CCSD(T)//ωB97X-D3(BJ) predicts that the protolysis reaction AlCl₃(g) + (CH₃)₂NNH₂(g) → Al(CH₃N(CH₃)NH)Cl₂(g) + HCl(g) has a heat of reaction ΔH at 298 K of 25.0 kJ/mol. PBE0-D3(BJ)//ωB97X-D3(BJ) predicts that the gas-phase reaction Hf(N(CH3)2)3Cp + C6H5OH → Hf(OC6H5)(N(CH3)2)2Cp + HN(CH3)2 (second reactant: a molecular model of a phenolic hydroxyl; surface modeled: an oxidised carbon mask, or a resist) (remark: not checked against measurements) has a heat of reaction ΔH at 298 K of -82.2 kJ/mol. r²SCAN-D4//PBE0-D3(BJ) gives the gas-phase reaction cyclo[CH(CH3)CH2CH2CH2CH2CH2] → cyclo[CH(CH3)CH2CH2CHCHCH2] + H2 (remark: not checked against measurements) a ΔH_rxn at 298 K of 121.5 kJ/mol. r²SCAN-D4//PBE0-D3(BJ) predicts that the gas-phase reaction Co(MeCp)2 + H2 → Co(MeCp)H + MeCpH (remark: not checked against measurements; a ground state's spin is unsure) has a heat of reaction at 298 K (ΔH, negative if exothermic) of 200.2 kJ/mol. PBE0-D3(BJ)//ωB97X-D3(BJ) predicts that the gas-phase reaction Si(CH3)2(N(CH3)2)2 + Si(NH2)4 → Si(CH3)2(N(CH3)2)(NHSi(NH2)3) + HN(CH3)2 (second reactant: a molecular model of an amino group; surface modeled: silicon nitride) (remark: not checked against measurements) has a heat of reaction ΔH at 298 K of -17.0 kJ/mol. r²SCAN-D4//PBE0-D3(BJ) gives the gas-phase reaction Pd(hfac)2 + H2 → PdH(hfac) + Hhfac (hfac: hexafluoroacetylacetonato) (remark: not checked against measurements) a heat of reaction at 298 K (ΔH, negative if exothermic) of 168.4 kJ/mol. ωB97M-V//PBE0-D3(BJ) gives the gas-phase reaction Y(NMe2)3 + H2O → Y(NMe2)2(OH) + HNMe2 (remark: not checked against measurements) a heat of reaction at 298 K (ΔH, negative if exothermic) of -80.1 kJ/mol, a reaction free energy at 298 K and 1 bar of -88 kJ/mol, a reaction free energy at 500 K and 1 bar of -95 kJ/mol and a reaction free energy at 700 K and 1 bar of -101 kJ/mol. PBE0-D3(BJ)//ωB97X-D3(BJ) predicts that the gas-phase protolysis MoCl4 + HCOOH → Mo(HCOO)Cl3 + HCl (remark: the same calculation in ωB97M-V missed its lab check on transition metals' reaction enthalpies) has a heat of reaction ΔH at 298 K of 19.3 kJ/mol. r²SCAN-D4//ωB97X-D3(BJ) predicts that the addition reaction MoO₂F₂ + N₂H₄ → MoO(NH₂NH)(OH)F₂ in the gas phase (remark: not checked against measurements) has a heat of reaction ΔH at 298 K of -65.7 kJ/mol. r²SCAN-D4//ωB97X-D3(BJ) gives the oxidative addition step Ir(acac)(CO) (g) + HI (g) → IrH(acac)I(CO) (g) (acac: acetylacetonate) (remark: the same calculation in ωB97M-V missed its lab check on transition metals' reaction enthalpies) a heat of reaction ΔH at 298 K of -244.1 kJ/mol. ωB97M-V//PBE0-D3(BJ) predicts that the gas-phase reaction Fe(hfac)2 + H2O → Fe(OH)(hfac) + Hhfac (hfac: hexafluoroacetylacetonato) (remark: not checked against measurements) has a heat of reaction at 298 K (ΔH, negative if exothermic) of 117.1 kJ/mol, a reaction free energy at 298 K and 1 bar of 98 kJ/mol, a reaction free energy at 500 K and 1 bar of 83 kJ/mol and a reaction free energy at 700 K and 1 bar of 67 kJ/mol. rev-vdW-DF2//PBE0-D3(BJ) predicts that the gas-phase reaction Al(CH3)ClI → Al(CH3)I + Cl (remark: not checked against measurements) has a ΔH_rxn at 298 K of 470.2 kJ/mol.